Calculated properties

## gallium zinc oxide (amorphous, 5 Ga per 1 Zn), Ga atom (bonded to 4 O; 3.77 Å from the defect) at interstitial H (charge -1; as a hydroxyl; nearest metals Ga at 2.4 Å, Ga at 2.6 Å, Zn at 2.7 Å, Ga at 3.0 Å and Ga at 3.2 Å)
HSE06 on r2SCAN geometries results
remark: such values missed their lab check; a learned potential made the glass; metals trap two of the electrons; includes a lasting rearrangement of the glass
C_Q(⁷¹Ga): 25.6 MHz

## amorphous In-Ga oxide (In:Ga = 1:5), Ga atom (bonded to 4 O; 2.36 Å from the defect) at an O vacancy holding two H (charge 0; as two H on metals; the missing O was bonded to 1 In and 2 Ga; nearest metals Ga at 1.6 Å, Ga at 2.1 Å, In at 2.4 Å, Ga at 3.2 Å and Ga at 3.6 Å)
HSE06 on r2SCAN geometries results
remark: such values missed their lab check; a learned potential made the glass
C_Q(⁷¹Ga): -18.2 MHz

## a-In–Ga–Zn–O with cation ratio In:Ga:Zn = 1:4:1, Ga atom (neighbours O at 1.95, 1.97, 2.02, 2.04 and 2.10 Å; H at 1.66 Å; nearest metal Zn at 2.74 Å; 1.66 Å from the defect) at interstitial H (charge -1; as H on metal; nearest metals Ga at 1.7 Å, Zn at 1.8 Å, Ga at 2.8 Å, Ga at 3.0 Å and Ga at 3.1 Å)
r²SCAN results
remark: such values missed their lab check; a learned potential made the glass; usually not the lowest form at this charge
C_Q(⁷¹Ga): -16.1 MHz
EFG tensor asymmetry: 0.54